Calculated properties

bare Ru(0001) vs. methylated amorphous SiO2 standing in for SiOCH, σ(Si-CH3) = 2.8 nm⁻², σ(OH) = 1.4 nm⁻², initial uptake of (2,4-dimethylpentadienyl)(ethylcyclopentadienyl)ruthenium after the inhibitor (dimethylamino)trimethylsilane (100 Pa; a layer with a one-molecule gap in each cell wherever it stays, which leaves SiOCH with none), P_prec = 10 Pa; transition-state theory on r2SCAN+rVV10 (no better than guessing on published processes) (remark: this method missed its lab check on sticking probabilities; first steps on ideal surfaces, not a film's selectivity; one patch of a glass that a learned potential made; the slab may have a lower form; this approach missed its lab check on selectivity; uptake on Ru(0001) may be too high; uptake on SiOCH may be too low); log10 of the relative uptake rate on Ru(0001) versus SiOCH at 250 °C: 11.0; log10 of the relative uptake rate on Ru(0001) versus SiOCH at 350 °C: 9.5